Calculated properties

Ga5BN6 (R3) | GFN1-xTB (tight binding) | isotropic shear modulus μ (Hill approximation): 63.56 GPa | VRH-averaged elastic modulus E: 162.0 GPa | C11: 211.5 GPa | C12: 78.31 GPa | C13: 65.74 GPa | C33: 236.5 GPa